With G0W0 from r2SCAN (with r2SCAN's spin-orbit coupling added), we obtain for RuSbS [P2₁/c] a calculated excess of the least direct gap over the band gap by G0W0 with spin-orbit coupling of 0.11 eV.
With r2SCAN+rVV10, we obtain for zinc metagermanate ilmenite a volume of 10 Å³/atom.
Calculations on a (1 1 0)-oriented surface of sulvanite-type copper tantalum sulfide [P4̄3m] with r2SCAN yield a surface energy of 0.7 J/m2.
Calculations on a neutral S vacancy (VS) in Ni₆SiS₂ [I4̄m2] (under sulfur-rich conditions) with r2SCAN yield a formation energy of 2.7 eV.
With r2SCAN, we obtain for TaCo₂Al₅ [I4/mmm] a spin polarisation of the current, negative for the minority spin of 0.00 %, a lowest plasma frequency of any direction of 1.74 eV, a highest plasma frequency of any direction of 2.00 eV, a resistivity times mean free path of 57.2 10⁻¹⁶ Ω m², a resistivity times mean free path, along the best axis of 44.6 10⁻¹⁶ Ω m² and a resistivity times mean free path, along the worst axis of 66.7 10⁻¹⁶ Ω m².
With r2SCAN+rVV10, against HSE06's band edges, we obtain for interstitial N in BeGeSb2 [I-42d] a defect's acceptor level, above the valence-band top of 0.23 eV and a defect's deepest level, from the nearer band edge of 0.23 eV.
Calculations on Ba₂Mg₂Al₁₅ [R3̄m] with r2SCAN+rVV10 yield a density of 3.19 g/cm³, an energy above competing phases of 26 meV/atom, a cohesive energy of 3.51 eV/atom and a states at Fermi level of 0.36 per eV per atom.
Calculations on kesterite Ag₂ZnSiSe₄ with r2SCANh yield a formation energy of -0.5 eV/atom.